{"formula": "Co2WSi2 (100)", "sg": "I4/mmm, No. 139", "case": "3.5-Å-thick slab", "xc": "HSE06", "magnetic moment per atom [μ_B/atom]": 0.80}
{"formula": "Fe3N2", "sg": "Pnma", "case": "(001) surface, 11.0 Å film", "xc": "PBEsol", "magnetic moment per atom [μ_B/atom]": 1.08}
{"formula": "TiAgIn", "sg": "C2/m", "case": "(100) surface, 21.4 Å film", "xc": "PBEsol", "magnetic moment per atom [μ_B/atom]": 0.16}
{"formula": "V2Pt3Se5Te5", "sg": "Cm, No. 8", "case": "nanosheet, thickness of 2 layers", "xc": "r²SCAN+D3(BJ)", "magnetic moment per atom [μ_B/atom]": 0.14}
{"formula": "Mg3HfTiMnN6", "sg": "C2, No. 5", "xc": "PBEsol+SOC", "magnetic moment per atom [μ_B/atom]": 0.25}
{"formula": "TiFe2Al5 (100)", "sg": "I4/mmm, No. 139", "case": "9.8-Å-thick slab", "xc": "r2SCAN", "magnetic moment per atom [μ_B/atom]": 0.64}
{"formula": "ZrRuFeSn (110)", "sg": "F-43m, No. 216", "case": "6.7-Å-thick slab", "xc": "r2SCAN", "remark": "doubtful", "magnetic moment per atom [μ_B/atom]": 0.49}
{"formula": "CoPtCuAl5", "sg": "P4mm", "case": "(110) surface, 4.0 Å film", "xc": "PBEsol", "magnetic moment per atom [μ_B/atom]": 0.00}